When Ti-doped Σ9 (114)[1-10] symmetric tilt grain boundary of fcc Ir (most stable site, one solute atom per 1.25 nm²) is calculated with r2SCAN meta-GGA, the shortest Ti-Ir distance from the solute is 2.66 Å, the Bader charge of the Ti solute is 1.65 e and the Voronoi volume of the Ti solute is 16.0 Å³.